Computed values

With SevenNet-l3i5 (machine-learned potential), we obtain for Ca$_{2}$Ni$_{2}$Ge (C2/c) a bulk modulus K of 65 GPa. With DFT-PBEsol, we obtain for the (110) surface of SrLa4Se5 (I4/mmm) (9.1 Å film) an E$_{vac}$ − E$_{F}$ of 2.38 eV.